1. Na3Mg(CO3)(PO4) [P21/m], at 300 K: DFT-r2SCAN frequency at 50% cumulative lattice thermal conductivity for 100 nm grains 71 1/cm, frequency at 90% cumulative lattice thermal conductivity for 100 nm grains 222 1/cm
2. Zn$_{2}$GaPN$_{4}$ [I-4], temperature: 600 K: DFT-r2SCAN ω at 50% κ$_{ph}$ accumulation 82 1/cm, ω at 90% κ$_{ph}$ accumulation 137 1/cm
3. RbAu(SeO$_{4}$)$_{2}$ [C2/m], mobile holes (h⁺): r2SCAN with spin–orbit coupling (remark: The holes are so heavy that they may hop rather than move in bands, which the calculation assumes) absolute Seebeck coefficient S(T = 300 K) at doping level N = 1e+18 cm⁻³ 764 μV K⁻¹, absolute Seebeck coefficient S(T = 300 K) at doping level N = 1e+19 cm⁻³ 565 μV K⁻¹, absolute Seebeck coefficient S(T = 300 K) at doping level N = 1e+20 cm⁻³ 366 μV K⁻¹, absolute Seebeck coefficient S(T = 300 K) at doping level N = 1e+21 cm⁻³ 164 μV K⁻¹
4. Ba$_{7}$Zr(BO$_{3}$)$_{6}$ [R-3]: DFT-r2SCAN r.m.s. amplitude of thermal vibration of Ba along the c-axis at T = 298 K 0.100 Å, u$_{rms}$ of Ba perpendicular to c at 298 K 0.102 Å, r.m.s. amplitude of thermal vibration of Zr along the c-axis at T = 298 K 0.067 Å, u$_{rms}$ of Zr perpendicular to c at 298 K 0.077 Å, r.m.s. amplitude of thermal vibration of B along the c-axis at T = 298 K 0.088 Å, u$_{rms}$ of B perpendicular to c at 298 K 0.092 Å
5. Tl3PO4 [P63]: DFT-r2SCAN averaged Tl self-IFC 54 N/m, averaged P self-IFC 917 N/m, averaged O self-IFC 282 N/m
6. TlSmSe$_{2}$ [R-3m]: r2SCAN+rVV10 d$_{NN}$(Sm–Se) 2.92 Å, d$_{NN}$(Tl–Se) 3.30 Å
7. PrCdSbO [P4/nmm]: DFT-r2SCAN (remark: 4f levels left out) distance to the convex hull 0.0 meV atom⁻¹, mass per unit volume 7.10 g/cm³, formation enthalpy with spin-orbit coupling -1.794 eV/atom
8. AuAl$_{5}$Te$_{8}$ [P-42m]: r2SCAN+rVV10 and r2SCAN position of the strongest Raman peak 108 1/cm, integrated intensity of the strongest Raman line as a percentage of the total 42, Raman scattering efficiency of the most intense mode 5500 ×10⁻⁹ per cm per sr, Raman efficiency summed over all modes 13000 ×10⁻⁹ per cm per sr, orientationally averaged clamped-ion permittivity 8.04